Simulation summary

Task: estimate the EAM (force field) result for a FePd2Ni6(010) slab [C2/m] (film thickness 7.1 Å).
Answer: surface energy 1.7 J/m2

Task: estimate the r²SCAN result for a Sc-on-La substitution in La2RuPt3P4 [P-4m2] (sublattice concentration 1/8).
Answer: substitution energy 1.5 eV